DFT results

Within r2SCAN+rVV10 on rev-vdW-DF2 geometries, an ordered monolayer of the carboxylic acid C12H25NO2 (R-COOH → RCOO* + ½ H2, R = 11-aminoundecyl) on bare Ta(110) (4.35 molecules per nm², 1 per cell) (remark: this kind of calculation missed its lab check; such changes were mostly too negative; a carboxylate has bent over, and binds through its carbon too) is found to have a ΔWF upon coating of -2.57 eV.

Within rev-vdW-DF2, an ordered monolayer of the carboxylic acid C13H23F3O2 (R-COOH → RCOO* + ½ H2, R = 12,12,12-trifluorododecyl) on clean Cu(100) (3.94 molecules per nm², 1 per cell) (remark: this kind of calculation missed its lab check; such changes were mostly too negative) is found to have a ΔWF upon coating of 0.38 eV.

An ordered monolayer of the phosphonic acid C12H27O3P (R-PO(OH)2 → RPO3H* + H*, R = dodecyl, H* on a surface anion) on bare hexagonal La2O3(0001) (2.99 molecules per nm², 2 per cell) was studied in rev-vdW-DF2 (remark: this kind of calculation missed its lab check; such changes were mostly too negative; protons moved, so the layer isn't quite the equation's product; includes a rearrangement of the surface), where its vacuum level shift ΔE_vac on coating, excluding band bending equals -0.60 eV.

An ordered monolayer of the carboxylic acid C5H10O2 (R-COOH → RCOO* + H*, R = butyl, H* on a surface anion) on bare tetragonal SrTiO3(001), TiO2-ended (4.95 molecules per nm², 3 per cell) was studied in BEEF-vdW on rev-vdW-DF2 geometries (remark: this kind of calculation missed its lab check; such changes were mostly too negative), where its vacuum level shift ΔE_vac on coating, excluding band bending equals -0.61 eV.

Within BEEF-vdW on rev-vdW-DF2 geometries, an ordered monolayer of the phosphonic acid C7H9O3P (R-PO(OH)2 → RPO3H* + H*, R = benzyl, H* on a surface anion) on bare monoclinic HfO2(001) substrate (2.53 molecules per nm², 2 per cell) (remark: this kind of calculation missed its lab check; such changes were mostly too negative; the surface may rebuild to a lower form; protons moved, so the layer isn't quite the equation's product; includes a rearrangement of the surface) is found to have a vacuum level shift ΔE_vac on coating, excluding band bending of -1.76 eV.

An ordered monolayer of the amine C8H19N (R-NH2 → RNH2*, R = octyl) on bare Rh(111) (5.36 molecules per nm², 1 per cell) was studied in rev-vdW-DF2 (remark: this kind of calculation missed its lab check; such changes were mostly too negative), where its ΔWF upon coating equals -3.38 eV.

An ordered monolayer of the carboxylic acid C12H24O2 (R-COOH → RCOO* + H*, R = undecyl, H* on a surface anion) on bare monoclinic ZrO2(-111) substrate (2.25 molecules per nm², 1 per cell) was studied in r2SCAN+rVV10 on rev-vdW-DF2 geometries (remark: this kind of calculation missed its lab check; such changes were mostly too negative), where its vacuum level shift ΔE_vac on coating, excluding band bending equals -1.15 eV.

An ordered monolayer of the alkyne C10H18 (Si-H* + R-C≡CH → Si-CH=CHR*, R = octyl) on (110) face of Si with one Si–H bond per top-layer atom (3.19 molecules per nm², 2 per cell) was studied in optB88-vdW on rev-vdW-DF2 geometries (remark: this kind of calculation missed its lab check; such changes were mostly too negative), where its vacuum level shift ΔE_vac on coating, excluding band bending equals -0.75 eV.

An ordered monolayer of the phosphonic acid C12H27O3P (R-PO(OH)2 → RPO3H* + H*, R = dodecyl, H* on a surface anion) on bare α-Al2O3(1-102) (4.11 molecules per nm², 1 per cell) was studied in optB88-vdW on rev-vdW-DF2 geometries (remark: this kind of calculation missed its lab check; such changes were mostly too negative), where its vacuum level shift ΔE_vac on coating, excluding band bending equals -1.14 eV.

Within optB88-vdW on rev-vdW-DF2 geometries, an ordered monolayer of the carboxylic acid C19H38O2 (R-COOH → RCOO* + ½ H2, R = octadecyl) on bare θ-TaN(0001), ending in Ta (3.84 molecules per nm², 2 per cell) (remark: this kind of calculation missed its lab check; such changes were mostly too negative; noisy by about 0.05 eV; a carboxylate has bent over, and binds through its carbon too; a packing with broken molecules is lower, so the layer may not last) is found to have a ΔWF upon coating of -2.29 eV.

An ordered monolayer of C6H6O (R-OH → RO* + ½ H2, R = phenyl) on clean (100) facet of TiN (3.74 molecules per nm², 1 per cell) was studied in r2SCAN+rVV10 on rev-vdW-DF2 geometries (remark: this kind of calculation missed its lab check; such changes were mostly too negative), where its ΔWF upon coating equals 1.07 eV.

Within rev-vdW-DF2, an ordered monolayer of the thiol C10H5F17S (R-SH → RS* + ½ H2, R = 1H,1H,2H,2H-perfluorodecyl) on bare NiAl(110) (2.47 molecules per nm², 2 per cell) (remark: this kind of calculation missed its lab check; such changes were mostly too negative) is found to have a ΔWF upon coating of 0.07 eV.

Within optB88-vdW on rev-vdW-DF2 geometries, an ordered monolayer of the sulfonic acid C10H5F17O3S (R-SO3H → RSO3* + ½ H2, R = 1H,1H,2H,2H-perfluorodecyl) on bare Au(111) (2.29 molecules per nm², 1 per cell) (remark: this kind of calculation missed its lab check; such changes were mostly too negative; noisy by about 0.05 eV; without the herringbone reconstruction) is found to have a ΔWF upon coating of -0.39 eV.

Within r2SCAN+rVV10 on rev-vdW-DF2 geometries, an ordered monolayer of the thiol C11H24OS (R-SH → RS* + ½ H2, R = 11-hydroxyundecyl) on clean Ag(111) (5.56 molecules per nm², 2 per cell) (remark: this kind of calculation missed its lab check; without the metal adatoms that real thiolates bind; such changes were mostly too negative) is found to have a ΔWF upon coating of 0.48 eV.

An ordered monolayer of the carboxylic acid C19H38O2 (R-COOH → RCOO* + ½ H2, R = octadecyl) on clean (100) facet of ZrN (3.18 molecules per nm², 1 per cell) was studied in BEEF-vdW on rev-vdW-DF2 geometries (remark: this kind of calculation missed its lab check; such changes were mostly too negative), where its ΔWF upon coating equals 0.25 eV.

Within rev-vdW-DF2, an ordered monolayer of the alkyne C12H5F17 (R-C≡CH → RCC* + ½ H2, R = 1H,1H,2H,2H-perfluorodecyl) on clean Al(111) (3.63 molecules per nm², 1 per cell) (remark: this kind of calculation missed its lab check; such changes were mostly too negative; a thicker slab binds a little more weakly) is found to have a ΔWF upon coating of 0.49 eV.